DFT results

MgO6V2 [Pnma] | DFT (r2SCAN) | formation enthalpy -2.56 eV/atom; vs observed: MgO6V2 (C2/m): formation enthalpy = -2.5431 eV/atom (298 K)
tetragonal scheelite BiO4V [I41/a] | r²SCAN+rVV10 | formation enthalpy -2.17 eV/atom
PbMg12Zn11Se24 [Pm] | HSEsol | formation enthalpy -1.09 eV/atom
ClCrO [Pmmn] | r²SCAN+rVV10 | formation enthalpy -2.06 eV/atom; vs observed: formation enthalpy = -139 kcal/mol
ErBiTe3 [R3m] | r²SCAN+rVV10 | formation enthalpy -0.93 eV/atom
wurtzite ClLi | r²SCAN+rVV10 | formation enthalpy -2.10 eV/atom; vs observed: ClLi (Fm-3m): formation enthalpy = -2.117 eV/atom (298 K)
Heusler AlFe2Ti | DFT (r2SCAN) | formation enthalpy -0.26 eV/atom
W2Mo [Fmmm] | DFT (r2SCAN) | formation enthalpy 0.00 eV/atom
O5Rb2Se2 [P1] | r²SCAN+rVV10 | formation enthalpy -1.38 eV/atom
IrO8Ru3 [Immm] | DFT (r2SCAN) | formation enthalpy -1.14 eV/atom
GaGe3Sr3 [Imm2] | r²SCAN+rVV10 | formation enthalpy -0.68 eV/atom
NaCl-type NdTe | DFT-PBEsol | formation enthalpy -1.46 eV/atom; vs observed: formation enthalpy = -72 kcal/mol (298 K)
InS [Pnnm] | DFT (r2SCAN) | formation enthalpy -0.70 eV/atom; vs observed: formation enthalpy = -133.9 kJ/mol, or -0.6939 eV/atom (298 K)
LaPt9Y2 [R-3m] | DFT (r2SCAN) | formation enthalpy -1.03 eV/atom
trigonal C5V6 | DFT-PBEsol | formation enthalpy -0.65 eV/atom
AsIn [P4/nmm] | r²SCAN+rVV10 | formation enthalpy -0.07 eV/atom; vs observed: AsIn (F-43m): formation enthalpy = -13.5 kcal/mol (298 K)
cubic perovskite SrTaO3 [Pm-3m] | DFT (r2SCAN) | formation enthalpy -3.13 eV/atom
CaNi3Ga2 [P6/mmm] | DFT (r2SCAN) | formation enthalpy -0.45 eV/atom
GeN2Ti3 [P63/mmc] | DFT (r2SCAN) | formation enthalpy -1.50 eV/atom
Hf13Ti26C26N [P3], no spin | DFT (r2SCAN) | formation enthalpy -0.90 eV/atom
CuMo2O8Tm [P2/c] | DFT (r2SCAN) | formation enthalpy -2.35 eV/atom
Ba7O48SbW16 [P1] | r²SCAN+U | formation enthalpy -2.37 eV/atom
V-phase AlSc2Si2 | DFT (r2SCAN) | formation enthalpy -0.74 eV/atom
CuSScSe [P3m1] | r²SCAN+rVV10 | formation enthalpy -1.39 eV/atom